First-principles data

formula  case  theory  remark  result
oxidative addition (OA) saddle point of the gas-phase reaction RhH(CO)₃ + H₂ → RhH₃(CO)₃  step 2 of the 2-step path with 2S+1 = 1  ωB97X-D3(BJ)  -  H-H distance (bond that the reaction breaks) 1.14 Å; H-H Mayer bond order (bond that the reaction breaks) 0.33; Rh-H distance (bond that the reaction forms) 1.62 Å; Rh-H Mayer bond order (bond that the reaction forms) 0.63
an isolated pair of neutral S and Ag atoms  lowest electronic state found, positive if the Ag end is positive  scalar-relativistic r²SCAN  -  dipole moment (2 Å apart) 3.77 D; dipole moment (2.2 Å apart) 4.12 D
single Au adatom on a MoS₂ monolayer  -  DFT-PBEsol  the same calculation in r2SCAN+rVV10 missed its lab check on metal adatoms  adsorption energy from the free atom (negative if bound) -1.015 eV
hydroxylated (101) face of α-cristobalite SiO₂ with 4.9 OH nm⁻² present as single silanols  band of the O-H stretch of hydrogen-bonded OH bonded to Si (one mode per cell) at the reacting site after the step Hf-O-H* + SiH3(NiPr2) → Hf-O-SiH3* + HNiPr2 (earlier: HfCl4 binds at O-H and loses Cl as HCl, then H2O replaces the grafted group's Cl with OH, releasing HCl (three times)), cell area 1.6 nm²  rev-vdW-DF2  such values missed their lab check in r2SCAN+rVV10; the product may have lower forms  harmonic wavenumber 3268 cm-1
Si-O hydrolysis step in acidic wet etching of SiO₂ (modeled by the Si(OH)₃-OSiH₃ cluster) with aqueous H₃O⁺  1 further explicit water, etchant at 1 mol/L, associative path  B3LYP-D4/C-PCM  this method missed its lab check; with so few waters the separated reactants lie too high, so the etchant seems too reactive  Gibbs energy rise at 25 °C (between the two points that set ωB97M-V's barrier) 88.8 kJ/mol
surface reaction PF(ads) → F(ads) + P(ads) on Al/Ir-terminated IrAl(110)  -  RPBE//rev-vdW-DF2  not checked against measurements; an adsorbate has partly split  reaction energy (each species adsorbed separately) -0.03 eV
the reaction Ta(CH3)* + H* → Ta* + CH4* on N-terminated ε-TaN(10-11)  -  optB88-vdW//rev-vdW-DF2  the same calculation in rev-vdW-DF2 missed its lab check; the saddle is only one stage's, and another may be higher; DFT didn't follow the whole path  activation barrier from the separately adsorbed reactants 1.55 eV
amorphous Al2O3 with 7.2 OH per nm²  reaction [C4H4N]* + MoCl5 → Cl* + [C4H4N]MoCl4 at a full inhibitor layer of pyrrole (bound by pyrrole + OH* → C4H4N* + H2O; 2.7 per nm²), 1.11 nm² cell, gas at 10 Pa  transition-state theory on rev-vdW-DF2//r²SCAN+rVV10  not checked against measurements; from a constrained structure, not a true saddle; one patch of a glass that a learned potential made; the slab has a lower form; with estimated vibrations  log10 of the rate constant of the reaction from the adsorbed state in s⁻¹ (400 °C) 0.4
the Ru adatom on Al/Ru-terminated Os2Al3-type Ru2Al3(103)  ideal cut, lowest-energy termination  RPBE  not checked against measurements; uses lower magnetic states in which it wasn't relaxed  effective formation energy (against the bulk, stoichiometric crystal at 300 °C) 0.75 eV
dissociative ionization of gas-phase GeH₂F₂ by electron impact to give GeH₂F⁺ + F + 2e⁻  -  r²SCAN-D4//ωB97X-D3(BJ)  not checked against measurements  thermochemical threshold energy at 0 K 13.83 eV
amorphous SiO₂ network averaging 1/6 OH group per Si atom (model stoichiometry Si₃₆O₇₅H₆)  one Xe atom, min.-energy site, 1 cell, d(center–nearest atom) = 3.49 Å in pristine glass, min. contact d(Xe···O) = 3.56 Å  rev-vdW-DF2 on r²SCAN+rVV10 geometries  not checked against measurements; the glass is a bond-switching model  solution energy (from the free gas, negative if bound) -0.38 eV
a 4-atom Ta cluster on Co(0001)  lowest form found, unreacted with the surface  r²SCAN+rVV10  this method missed its lab check  binding energy per atom against isolated adatoms (positive if bound) 0.41 eV; energy to detach one atom as an isolated adatom 0.79 eV; energy per atom relative to the bulk metal 1.33 eV; binding energy per atom against free atoms (positive if bound) 6.97 eV; energy to split into adsorbed clusters of 2 and 2 atoms 1.76 eV
N occupying the oxygen site in amorphous 3:1:2 In-Ga-Zn oxide  at the oxygen site whose three bonds to indium measured 2.03, 2.05 and 2.08 Å before defect formation  HISS  a learned potential made the glass; not checked against measurements, and a related check on crystals missed; a single hole may be bound too weakly; one site in one model  effective correlation energy U 1.97 eV
gaseous Mg(O2CH)2  name: bis(formato)magnesium  ωB97X-D3(BJ)  -  Mg-O distance (center to ligand) 2.016 Å; smallest O-Mg-O angle 66 degrees; largest O-Mg-O angle 135 degrees
C at the Σ7 (111) twist grain boundary in fcc Cu  0.86 solute atoms per nm²  DFT (r2SCAN)  this method missed its lab check  segregation energy from its most stable site in bulk Cu (negative if bound) (most stable site) -0.58 eV
O vacancy with added NH near the a-Al₂O₃/a-InGaZnO₄ interface  a-Al₂O₃ side of interface 1, d = 2.0 Å  hybrid DFT (HSE06)  one site in one model; this method missed its lab check  isotropic N-14 hyperfine coupling of the atom with the most spin (charge state +3) 31.7 MHz